gaseous AlMe2(O2CH) (name: (formato)dimethylaluminium) was studied in binary-encounter-Bethe (BEB) theory on Hartree-Fock orbitals with an ωB97M-V threshold (remark: not checked against measurements), where its peak electron-impact TICS equals 12.7 Å² and its incident electron energy at maximum ionization cross section equals 80 eV.